{"compound": "SrCuSi", "space_group": "P-6m2", "method": "AM05", "near-Fermi-level density of states (DOS, window half-width ≈ 0.2 eV) [states/eV per atom]": 0.564, "average Fermi velocity [10⁵ m/s]": 5.135, "Drude ħω_p (rms average over x, y and z) [eV]": 4.909, "in-plane Drude plasma frequency [eV]": 5.878, "ω_p ∥ c [eV]": 1.789, "orientation-averaged ρλ product [10⁻¹⁶ Ω m²]": 14.09}